Simulation summary

Mg₂Ir₃Sn₂ [R3̄m] by r2SCAN -> per-atom electron population of the occupied Ir(5d) states 8.4, iridium 5d band centre (filled states only, Fermi level at zero) -2.58 eV, per-atom electron population of the occupied Sn(5s) states 1.4, tin 5s band centre (filled states only, Fermi level at zero) -8.39 eV, per-atom electron population of the occupied Sn(5p) states 2.9, tin 5p band centre (filled states only, Fermi level at zero) -4.08 eV